First-principles data

Pd$_2$Au$_3$Sn$_2$ (C2/m), (010) facet, d$_{slab}$ = 3.5 Å | r²SCAN (remark: doubtful: it includes the strain energy of another functional's geometry) | surface energy 0.90 J m⁻²
Ti$_5$Cu (Cmmm), (100) facet, d$_{slab}$ = 6.0 Å | HSE12 (remark: doubtful: it includes the strain energy of another functional's geometry) | surface energy 1.90 J m⁻²
LaPdAgSn$_2$ (P4/nmm), (100) facet, d$_{slab}$ = 4.6 Å | HISS (remark: doubtful: it includes the strain energy of another functional's geometry) | surface energy 1.02 J m⁻²
Zr$_2$Ta$_3$Si$_4$ (P2$_1$/c), (010) facet, d$_{slab}$ = 10.2 Å | r2SCAN+SOC (remark: doubtful: it includes the strain energy of another functional's geometry) | surface energy 2.64 J m⁻²